Simulation summary

| compound | symmetry | system | functional | result |
|---|---|---|---|---|
| (112)-oriented orthorhombic TiNiSi surface | Pnma, no. 62 | no spin | DFT-r2SCAN | workfunction 4.49 eV |
| zinc molybdenum oxide Zn₃MoO₅ | P3, no. 143 | - | DFT-r2SCAN | E_form -1.70 eV atom⁻¹ |